First-principles data

| formula | symmetry | case | method | result |
|---|---|---|---|---|
| PtSbSe | P2_13, #198 | - | DFT (PBE) | average volume per atom 22.1 A^3/atom |
| BaRhSF | P4/nmm, #129 | spin-restricted | DFT (PBE) | E_f -1.91 eV per atom |
| half-Heusler NiZnSb | - | - | DFT (PBE) | central 80% width of the occupied Ni d PDOS 2.37 eV |
| RhO(OH) | Pmn2_1, #31 | - | r2SCAN+rVV10 | E_f -1.06 eV per atom |